Simulation summary

When tetragonal Y$_4$Rh$_3$Au (P4/mmm) is calculated with DFT-r2SCAN, the Y 4d PDOS per atom integrated over occupied states is 2.0, the E$_F$-referenced center of mass of the occupied Y 4d partial DOS is -2.51 eV, the Rh 4d PDOS per atom integrated over occupied states is 8.4, the E$_F$-referenced center of mass of the occupied Rh 4d partial DOS is -2.50 eV, the Au 5d PDOS per atom integrated over occupied states is 9.6 and the E$_F$-referenced center of mass of the occupied Au 5d partial DOS is -5.00 eV.
We ran DFT-r2SCAN on tetragonal Nb$_4$CoGe (P4/mcc) and found that its Ge 4p PDOS per atom integrated over occupied states is 2.9 and its E$_F$-referenced center of mass of the occupied Ge 4p partial DOS is -3.74 eV.
We ran DFT-r2SCAN on orthorhombic La$_2$CrN$_4$ (Pnma) and found that its N 2p PDOS per atom integrated over occupied states is 3.9 and its nitrogen 2p band centre (filled states only, valence band top at zero) is -2.22 eV.
We ran DFT-r2SCAN on hexagonal Hf$_3$Co$_2$NiGa$_3$ (P$\bar{6}$2m) and found that its Ga 4s PDOS per atom integrated over occupied states is 1.1, its E$_F$-referenced center of mass of the occupied Ga 4s partial DOS is -7.02 eV, its Ga 4p PDOS per atom integrated over occupied states is 2.5 and its E$_F$-referenced center of mass of the occupied Ga 4p partial DOS is -3.07 eV.
We ran r2SCAN+U on triclinic Bi$_2$MnFeO$_6$ (P1) and found that its Bi 6s PDOS per atom integrated over occupied states is 1.8, its bismuth 6s band centre (filled states only, valence band top at zero) is -8.87 eV, its Bi 6p PDOS per atom integrated over occupied states is 1.3, its bismuth 6p band centre (filled states only, valence band top at zero) is -4.09 eV, its Mn 3d PDOS per atom integrated over occupied states is 4.9 and its manganese 3d band centre (filled states only, valence band top at zero) is -3.61 eV.
We ran r2SCAN+rVV10 on monoclinic TlInGaBr$_3$ (P2$_1$/m) and found that its Tl 6s PDOS per atom integrated over occupied states is 1.9, its thallium 6s band centre (filled states only, valence band top at zero) is -5.19 eV, its Tl 6p PDOS per atom integrated over occupied states is 0.8, its In 5s PDOS per atom integrated over occupied states is 1.8, its indium 5s band centre (filled states only, valence band top at zero) is -3.48 eV and its In 5p PDOS per atom integrated over occupied states is 1.0.
When MgRhF5 (C2/c) is calculated with DFT-r2SCAN, the Rh 4d PDOS per atom integrated over occupied states is 7.0, the rhodium 4d band centre (filled states only, valence band top at zero) is -1.93 eV, the F 2p PDOS per atom integrated over occupied states is 5.6 and the fluorine 2p band centre (filled states only, valence band top at zero) is -4.41 eV.
We ran DFT-r2SCAN on orthorhombic BaSr$_2$MoN$_4$ (Pmn2$_1$) and found that its Ba 5p PDOS per atom integrated over occupied states is 5.9, its barium 5p band centre (filled states only, valence band top at zero) is -12.03 eV, its Mo 4d PDOS per atom integrated over occupied states is 4.0, its molybdenum 4d band centre (filled states only, valence band top at zero) is -3.10 eV, its N 2p PDOS per atom integrated over occupied states is 4.4 and its nitrogen 2p band centre (filled states only, valence band top at zero) is -1.63 eV.